First-principles data

Calculations on Os on Zr's site in monoclinic ZrO2 (P21/c) (charge +1, spin 3/2, about C1 symmetry, nucleus: O with 1 Os at 1.94 Å and 2 Zr at 2.12 to 2.13 Å, 1.94 Å from the atom with the most spin) with r2SCAN on HSE06 geometries (remark: in a test radical the isotropic part was over 25% off the all-electron value) yield an isotropic ¹⁷O HFCC of -5.92 MHz and a ¹⁷O anisotropic hfi parameter (A∥ − a)/2 of -3.55 MHz.
Calculations on Lu$_{Hf}$-F$_{O}$ in monoclinic hafnium oxide (charge +1, spin 1/2, on the O site with 3 Hf at a mean 2.08 Å, about C1 symmetry, nucleus: O with 3 Hf at 2.06 to 2.17 Å, 2.52 Å from the atom with the most spin) with r2SCAN on HSE06 geometries (remark: in a test radical the isotropic part was over 25% off the all-electron value) yield an isotropic ¹⁷O HFCC of -35.2 MHz and a ¹⁷O anisotropic hfi parameter (A∥ − a)/2 of -31.3 MHz.
With DFT-HSE06, we obtain for Au$_{Al}$ in alpha-alumina (R$\bar{3}$c, no. 167) (charge -1, spin 1/2, about C1 symmetry, nucleus: O with 3 Al at 1.77 to 1.88 Å and 1 Au at 2.15 Å, 2.15 Å from the atom with the most spin) an isotropic ¹⁷O HFCC of 6.54 MHz, a ¹⁷O anisotropic hfi parameter (A∥ − a)/2 of 1.05 MHz, a ¹⁷O quadrupole coupling constant of 2.03 MHz, an EFG asymmetry (V$_{xx}$ − V$_{yy}$)/V$_{zz}$ of 0.72, a site spin magnetisation (Voronoi-cell integration) of -0.006 electrons and a s-projected spin magnetization within the atom's PAW sphere of -0.001 electrons.